1. fluorinated wurtzite ZnO(10-10) with 11.9 F per nm², surface Zn atom (bonded to 2 F and O, and to I of the adsorbate; 1.3 Å below the adsorbate-free surface's top heavy atom) beside reacted SiH2I2 (split into FH2ISi (with F from the slab, with no bond to the surface) and I (on Zn)), adsorbate coverage of 0.75 per nm²: r²SCAN ΔSCF on r²SCAN+rVV10 geometries (remark: its lab check passed, but had no case like this; the surface is metastable, as it has a lower form; its calibration, in a metal, may not carry over; other products may be lower) Zn 2p3/2 core-level binding energy (CLBE, from the surface's pre-adsorption vacuum level, aligned to one measured peak) 1028.65 eV